crystal  system  method  lav(Zr), domain interior [Å]  mean bond distance around Zr atoms at the domain wall [Å]  ⟨d(Zr)⟩, saddle point of wall motion [Å]
head-to-tail 90° domain boundary parallel to (011) in orthorhombic ZrO2 (space group Pca21)  a twin that exchanges b and c, by the operation (-a,c,b)  r2SCAN+rVV10  2.160  2.177  2.180